Formula & Space group & Method & Remark & Result \\
\hline
MnNi$_{2}$Ga$_{3}$ intermetallic & P-3m1, No. 164 & r²SCAN & - & largest atomic magnetic moment 3.48 μB; magnetic polarization J 0.00 T; absolute spin polarisation at the Fermi level 0.00 %; FM stabilisation energy against the most favourable competing order -16 meV per magnetic atom \\
copper aluminum oxide (Cu$_{3}$AlO$_{6}$) & P2/m, No. 10 & r²SCAN & the magnetic order is undecided & largest atomic magnetic moment 0.17 μB; magnetic polarization J 0.06 T; absolute spin polarisation at the Fermi level 12 %; FM stabilisation energy against the most favourable competing order 3 meV per magnetic atom \\
Fe$_{8}$Rh$_{3}$Pd intermetallic & I4/mmm, No. 139 & r²SCAN & - & largest atomic magnetic moment 3.28 μB; magnetic polarization J 2.06 T; absolute spin polarisation at the Fermi level 62 %; FM stabilisation energy against the most favourable competing order 15 meV per magnetic atom \\
CuRu2OI6 & C2/m & r²SCAN+rVV10 & - & largest atomic magnetic moment 0.61 μB; magnetic polarization J 0.00 T; FM stabilisation energy against the most favourable competing order -7 meV per magnetic atom \\